Simulation summary

formula & system & functional & remark & result \\
\hline
Ga0.75Sc0.25N (wurtzite), In content 2.08% of cation sites & stress-free, one quasi-random Ga35Sc12InN48 cell, lowest unconstrained path found for polarization reversal in 48 formula units & r2SCAN+rVV10 & - & V/N_cation at the transition state 24.51 Å^3; c/a ratio at the transition state 1.578; calculated energy gap (at the transition state) 2.42 eV \\
MoF6 (g) + 3 HCOOH (g) = Mo (s) + 3 CO2 (g) + 6 HF (g) & - & RPBE//rev-vdW-DF2 & this method missed its lab check, putting depositions too far uphill & reaction energy from total electronic energies 0.79 eV; Gibbs free energy change at 200 °C for gaseous reactants and products each at 1 bar -2.56 eV; Gibbs free energy change at 300 °C for gaseous reactants and products each at 1 bar -3.21 eV; Gibbs free energy change at 400 °C for gaseous reactants and products each at 1 bar -3.87 eV \\
Si dangling bond with three Si back-bonds in the near-interface region of Si(001) covered by Al2O3 & 0.9 Å into the Si from interface 1, the upper (001) face of Si against Al2O3 & HSE & one site in one model; this method failed its lab check & thermodynamic transition level ε(0/-1) relative to the valence band maximum of amorphous Al2O3 2.78 eV; conduction band minimum of amorphous Al2O3 minus the (0/-1) charge transition level 2.66 eV \\
antipolar orthorhombic Pbca HfO2 with an indium cation fraction of 6.25% and a compensating oxygen-vacancy concentration of 1.56% of O sites & stress-free, one quasi-random Hf30In2O63 cell & r2SCAN+rVV10 & - & average Bader charge per In atom 2.02 e; average Bader charge per Hf atom 2.73 e; average Bader charge per O atom -1.36 e \\